crystal & space group & functional & E_f [eV/atom] \\
\hline
Ti3NbB4 & R-3m & RPA@r2SCAN & -0.41 \\